First-principles data

Within r2SCAN, Ca6Al2O [C2/m] (remark: the magnetic order is undecided) is found to have a largest atomic moment of 0.03 μB, a magnetisation of 0.05 T and a size of the spin polarisation at Fermi level of 2 %.

Within r2SCAN with the coupling to phonons, Ti4NbC4 [I4/m] is found to have a Sommerfeld coefficient γ in r2SCAN of 13.38 mJ/(mol K²).

monoclinic Ga$_2$O$_3$ was studied in Meep, on r2SCAN with the gap of HSE06, where its wire grid's extinction ratio at 193 nm equals 7.5 dB and its wire grid's transmittance at 193 nm equals 63 %.

monoclinic ScNi$_3$Si$_2$ (scandium nickel silicide) [C2/m] was studied in r2SCAN, where its shear modulus equals 78.7 GPa and its Young's modulus equals 204 GPa.

Within HSE06 with spin-orbit coupling, trigonal HfTeS [P3m1] is found to have a band gap by HSE06 with spin-orbit coupling of 0.04 eV and an inversion energy by HSE06 (negative if inverted) of 0.85 eV.

antifluorite Mg2Ge [Fm-3m] was studied in r2SCAN (remark: without LO-TO splitting), where its highest zone-center phonon equals 264 cm⁻¹.

monoclinic Sc$_2$RuSi$_2$ (scandium ruthenium silicide) [C2/m] was studied in r2SCAN with the coupling to phonons, where its Sommerfeld coefficient γ in r2SCAN, with any correction for spin-orbit coupling equals 10.31 mJ/(mol K²).

tetragonal Sr$_2$HfO$_4$ (strontium hafnium oxide) [P4$_2$/ncm] was studied in PBE0, where its electronic permittivity equals 3.57, its lowest optical vibration at Γ equals 35 cm⁻¹ and its highest vibration at Γ, with the longitudinal shift equals 820 cm⁻¹.